First-principles data

Formula & Symmetry & Case & Method & Result & experiment \\
\hline
orthorhombic Ba4Ge4H & #25 & - & r²SCAN+rVV10 & formation energy per atom -0.7 eV/atom & - \\
cubic NbIBr & #216 & (100)-oriented surface & DFT (r2SCAN) & ionisation potential from a semi-local functional 4.58 eV; electron affinity at the semilocal level 3.09 eV & - \\
trigonal intermetallic Ni2InGa2 & #164 & - & DFT (r2SCAN) & total magnetic moment per atom 0.0 μB per atom & - \\
cubic barium yttrium sulfide BaYS2 & #227 & - & DFT (r2SCAN) & E_surf for the lowest-energy termination of the most easily formed face 0.52 J/m²; work function Φ for the most stable facet and termination 1.71 eV & - \\
Cu/Ir(111) at 250 °C and 2 Pa & - & - & RPBE & min. ΔEex with the 2nd layer 0.76 eV; energy barrier for O + H 1.21 eV & - \\
hexagonal NaAs4O6I & #191 & - & optB86b-vdW & average volume per atom 18 Å3/atom & - \\
Ra2Pd2PtTl & Cm & - & DFT (r2SCAN) & energy above the convex hull of competing phases 66 meV/atom; Fermi-level density of states 0.37 per eV per atom & - \\
tetragonal intermetallic Ni2Be & #139 & - & DFT-PBE & average volume per atom 10 Å3/atom & - \\
trigonal PbAs2O6 & #162 & - & r²SCAN+rVV10 & calculated density 6.64 g/cc; energy above the convex hull of competing phases -75 meV/atom; crystal binding energy relative to isolated atoms 4.38 eV/atom & density = 6.42 g/cm³ (288 K, specific gravity 15/15 C, crystalline salt) \\
SrHI & P4/nmm & - & hybrid DFT (HSE06) & calculated min. direct gap 4.12 eV & - \\
La2MgAl2S7 & P-421m & - & DFT (r2SCAN) & total magnetic moment per atom 0.0 μB per atom & - \\
HgGa2SeS3 & P2 & - & optB86b-vdW & total magnetic moment per atom 0.0 μB per atom & - \\